Calculated properties

## O₆Si₂Zr in C222
PBE results
theoretical smallest direct gap: 5.229 eV

## MgSe₂Sr in R3̄m, under biaxial strain of -2.25% in the (0001) plane, other dimensions fixed
HSE06@PBE results
theoretical smallest direct gap: 3.603 eV

## ordered Sc₀.₅Al₀.₅N in P4/mmm
PBEsol results
theoretical smallest direct gap: 0.625 eV

## Suzuki phase CdCl₈Na₆
HSE06 results
theoretical smallest direct gap: 5.684 eV

## ordered Hf₀.₂₅Ti₀.₂₅Zr₀.₅O₂ in I4̄2m, under biaxial strain of +1.5% in the (110) plane, other dimensions fixed
PBEsol results
theoretical smallest direct gap: 3.475 eV

## BaFH in F4̄3m
GW (G₀W₀@PBE) results
theoretical smallest direct gap: 6.397 eV

## As₂CaMg₂ in P3̄m1
GW (G₀W₀@PBE) results
theoretical smallest direct gap: 2.327 eV

## demicheleite-(Cl) (BiClS), +1% uniaxial strain parallel to [010]
PBE+D3 results
theoretical smallest direct gap: 1.806 eV
experiment: unstrained BiClS (SbSI type, Pnma): band gap 1.89 eV